Computed values

We ran PBEsol on the (101) tetragonal Bi2O2Te surface [I4/mmm] (7.7 Å film) (remark: doubtful: it includes the strain energy of another functional's geometry) and found that its γ_surf is 0.50 J/m^2.
We ran PET-OMat-S (machine-learned potential) on a neutral Ta vacancy in HfTaTe4 [P-3m1] (24-atom cell, from the pure elements) (remark: doubtful: it includes the strain energy of another functional's geometry) and found that its formation energy is 1.74 eV.
We ran PBEsol on the (001) ε-FeSi surface (6.6 Å film) (remark: doubtful) and found that its WF is 4.59 eV.
When the point defect V_Si^{0} in hexagonal SnSiC2 [P63mc] (32-atom cell, from the pure elements) is calculated with PBE (remark: doubtful: the cell, or its vacuum, may be too small for this result), the formation energy is 5.42 eV.
When Sc2O3 (cubic, Ia-3) is measured, the formation enthalpy is -1908 kJ/mol (298 K). We ran PBE on rhombohedral Sc2O3 [R-3c] (remark: doubtful: it includes the strain energy of another functional's geometry) and found that its formation energy is -3.52 eV/atom.
We ran PET-OMat-S (machine-learned potential) on the point defect Ga_Sb in cubic Ti4Sb3 [I-43d] (1 in 12) and found that its energy of substitution is 0.21 eV.
When the (001) NaCl-type InTe surface (18.9 Å film) is calculated with PW91 (remark: doubtful: it includes the strain energy of another functional's geometry), the γ_surf is 0.20 J/m^2.
When the (11-20) rhombohedral GaAlO3 surface [R3c] (7.3 Å film) is calculated with PBEsol, the ionization potential is 7.08 eV.